crystal  space group  case  functional  remark  result
TaZr2W3C3  P3m1  -  r2SCAN  -  electronic density of states near the Fermi level (within about 0.2 eV) 0.412 states/eV per atom
AlTe  P63/mmc  -  HSE06+D3(BJ)  -  electronic density of states near the Fermi level (within about 0.2 eV) 0.225 states/eV per atom; avg. Fermi velocity vF 10.96 10⁵ m/s
La3ZnIn2  P4/mmm  -  PBEsol  -  electronic density of states near the Fermi level (within about 0.2 eV) 0.869 states/eV per atom; Hill-averaged shear modulus GH 23.14 GPa; Young's modulus (Voigt–Reuss–Hill average) 60.46 GPa; second-order elastic constant C11 67.08 GPa; second-order elastic constant C12 40.28 GPa; second-order elastic constant C13 47.09 GPa
HfRhCuSi2  I-4m2  -  r2SCAN+rVV10  -  electronic density of states near the Fermi level (within about 0.2 eV) 0.413 states/eV per atom
SrPdCuGe2  I-4m2  at a pressure of 12 GPa  PBEsol  -  electronic density of states near the Fermi level (within about 0.2 eV) 0.455 states/eV per atom
HfZr4Cu  P4/mmm  -  v2-sregTM  -  electronic density of states near the Fermi level (within about 0.2 eV) 1.199 states/eV per atom
MoSiC2  P63mc  -  HSEsol+SOC  -  electronic density of states near the Fermi level (within about 0.2 eV) 0.217 states/eV per atom
Cu2HgGeTe2SSe  Cm  uniaxial [001] strain of +1.2%  PBEsol  -  electronic density of states near the Fermi level (within about 0.2 eV) 0.102 states/eV per atom; E_strained − E_unstrained 0.730 meV per atom; σ (uniaxial, tension positive) 0.791 GPa
TiNb3  Immm  -  HSE06  -  electronic density of states near the Fermi level (within about 0.2 eV) 1.117 states/eV per atom; avg. Fermi velocity vF 4.233 10⁵ m/s
MnPd7  Fm-3m  on the lattice of MnFe7  HSE06  -  electronic density of states near the Fermi level (within about 0.2 eV) 0.495 states/eV per atom; spin polarisation near the Fermi level -71.14 %; maximum site-projected spin moment 4.358 μB
LuIr  P63/mmc  uniaxial [0001] strain of +1.2%  AM05  -  electronic density of states near the Fermi level (within about 0.2 eV) 0.950 states/eV per atom; avg. Fermi velocity vF 3.602 10⁵ m/s; E_strained − E_unstrained 1.195 meV per atom; σ (uniaxial, tension positive) 1.215 GPa
LaPdIrGe2  I-4m2  -  WC  -  electronic density of states near the Fermi level (within about 0.2 eV) 0.826 states/eV per atom
TiRh4Zn2Ga  P4/mmm  -  r2SCAN  -  electronic density of states near the Fermi level (within about 0.2 eV) 0.202 states/eV per atom
ScPdSn  F-43m  -  PBEsol  -  electronic density of states near the Fermi level (within about 0.2 eV) 0.936 states/eV per atom; avg. Fermi velocity vF 3.377 10⁵ m/s; Hill-averaged shear modulus GH 34.90 GPa; Young's modulus (Voigt–Reuss–Hill average) 94.25 GPa; second-order elastic constant C11 155.8 GPa; second-order elastic constant C12 79.62 GPa
V2Pd  Fmmm  -  SCAN+rVV10  -  electronic density of states near the Fermi level (within about 0.2 eV) 0.967 states/eV per atom; avg. Fermi velocity vF 3.346 10⁵ m/s; energy difference ΔE with respect to the P4/nmm phase 27.50 meV per atom
NbRu5Si4  P4/mmm  -  PBEsol  doubtful  electronic density of states near the Fermi level (within about 0.2 eV) 0.345 states/eV per atom
Cu3Ag  I4/mmm  keeping the Cu3In lattice  optB88-vdW  -  electronic density of states near the Fermi level (within about 0.2 eV) 0.306 states/eV per atom; avg. Fermi velocity vF 10.93 10⁵ m/s
Pd2CuSn  I4/mmm  (010) in-plane biaxial strain of -4.5%, no out-of-plane cell relaxation  HSE06  -  electronic density of states near the Fermi level (within about 0.2 eV) 0.272 states/eV per atom; avg. Fermi velocity vF 10.79 10⁵ m/s; average in-plane stress (tensile positive) -19.29 GPa
MgScPt  Cmcm  -  r2SCAN  -  electronic density of states near the Fermi level (within about 0.2 eV) 0.592 states/eV per atom; polarization-averaged intraband plasma energy 4.461 eV; directionally averaged resistivity–mean free path product 13.06 10⁻¹⁶ Ω m²
ZrTiCo2Cu2In2  P-4m2  +0.8% biaxial strain in the (110) plane  r2SCAN  -  electronic density of states near the Fermi level (within about 0.2 eV) 0.880 states/eV per atom; E_strained − E_unstrained 1.045 meV per atom; average in-plane stress (tensile positive) 1.371 GPa
AgGeSb  P63mc  -  WC  doubtful  electronic density of states near the Fermi level (within about 0.2 eV) 0.461 states/eV per atom
Ti3RhCo2  P4/mmm  -  PBEsol  -  electronic density of states near the Fermi level (within about 0.2 eV) 1.168 states/eV per atom; spin polarisation near the Fermi level 1.89 %; Hill-averaged shear modulus GH 49.24 GPa; Young's modulus (Voigt–Reuss–Hill average) 135.4 GPa; second-order elastic constant C11 249.7 GPa; second-order elastic constant C12 143.8 GPa
HgP2  P63/mmc  at a pressure of 8 GPa  r2SCAN+D3(BJ)  doubtful: it relaxed to a cell whose proportions differ from the given one's by over 8%  electronic density of states near the Fermi level (within about 0.2 eV) 0.219 states/eV per atom
Fe5Ni  P4/mmm  -  r2SCAN+SOC  not the ground state  electronic density of states near the Fermi level (within about 0.2 eV) 0.698 states/eV per atom; maximum site-projected spin moment 2.822 μB; magnitude of the largest atomic orbital magnetic moment 0.042 μB